r2SCAN gives Zn2SnO4 (P4122) with Zr on 12.5% of the Zn sites (3.1×10²¹ cm⁻³) (periodic array of neutral dopants, site beside 4 O, at the undoped r2SCAN lattice, lowest competing form, moved to the site beside 6 O, site symmetry 2) (remark: not checked against measurements) a total-energy difference relative to the preferred form with 1 site symmetry of 0.25 eV, a mean Zr nearest-neighbour bond length of 2.098 Å, a shortest bond length around Zr of 2.018 Å, a maximum nearest-neighbour distance of Zr of 2.163 Å and a Zr displacement from the substitutional site of 0.05 Å.